a free-standing (001) film of 6 cation layers cut from polar orthorhombic (Pca21) ZrO2, polar axis c, 1×2 cell, with 2 × (OH⁻ added on the positive face and H⁺ added on the negative face), doped with 1 La for Zr and 1 F for O per 53 Å² cell, dopants in the outermost cation layer at the polarization's positive face by PBEsol on r2SCAN+rVV10 geometries (remark: the same calculation in r2SCAN+rVV10 missed its lab check; includes a rearrangement of a face with the dopants in the middle) → ΔE_seg referenced to the film's central layers (negative if exothermic) -1.026 eV per La